Simulation summary

r2SCAN+D3(BJ)-ATM run on magnesium sesquicarbide (space group No. 12), substitutional Ag impurity at the Mg site (Ag_Mg), 1 in 24 finished: substitution energy E_sub = 3.1 eV
rVV10 run on HfSn₂S₆ (space group No. 162), nanosheet, 3 layers (remark: doubtful: the cells may differ in a second way, such as a distortion that only some of them made, so their differences needn't come from the stated change) finished: IP = 6.7 eV
optB88-vdW run on PdZrAs₂(100) surface (space group No. 129), 7.7 Å film (remark: doubtful: it includes the strain energy of another functional's geometry) finished: surface energy σ = 1.3 J m⁻²
DD-PBE0+SOC run on trirutile zinc tantalate, substitutional S impurity at the O site (S_O) (site 1 of 2), 4.17% S finished: calculated max. energy gap near E_F = 3.751 eV, calculated HOMO-LUMO gap = 3.751 eV; vs experimental value: undoped ZnTa2O6 (Pbcn): band gap 4.36 eV
PET-OMat-S (machine-learned potential) run on NbNi₂Al₃ (space group No. 123) finished: formation enthalpy = -0.6 eV per atom
rSCAN run on antifluorite magnesium germanide(110) surface, 9.0 Å film finished: IP = 4.0 eV
hybrid DFT (HSE06) run on TiSnS₄(010) surface (space group No. 14), 9.2 Å film finished: IP = 5.8 eV
hybrid DFT (HSE06) run on SnSi3 (space group Pmmn), (100) surface, 8.1 Å film, hydrogen-capped finished: calculated VBM–CBM gap = 1.9 eV
GAM run on Zr₄Co(110) surface (space group No. 72), 10.9 Å film (remark: doubtful: it includes the strain energy of another functional's geometry) finished: surface energy σ = 1.9 J m⁻²
DFT (r2SCAN) run on Cr₄Ni(010) surface (space group No. 69), 7.7 Å film finished: average nearest-neighbor distance = 2.346 Å, film thickness measured between the outermost atomic centers = 5.829 Å, smallest interatomic separation = 2.266 Å
vdW-DF2 run on Nd₂CN₂O₂ (space group No. 164) finished: net spin moment = 0.9 μB per atom
DFT (r2SCAN) run on GeSc₂Te₄ (space group No. 82) finished: C44 = 4.48 GPa, isotropic Poisson ratio (VRH) = 0.395, longitudinal wave velocity of the polycrystalline aggregate = 2.421 km s⁻¹, transverse elastic wave velocity in the polycrystal = 1.009 km s⁻¹, θ_D from the mean sound velocity = 101.6 K